First-principles data

- clean Cu(111), ordered monolayer of the phosphonic acid C12H24F3O3P (R-PO(OH)2 → RPO3H* + ½ H2, R = 12,12,12-trifluorododecyl), Γ = 3.04 molecules nm⁻², 1/cell: rev-vdW-DF2 (remark: not checked against measurements) reaction energy per molecule (from the uncoated surface and the gas, negative if favourable) -2.20 eV, reaction energy per area (from the uncoated surface and the gas, negative if favourable) -6.7 eV/nm², work function of the uncoated surface 5.09 eV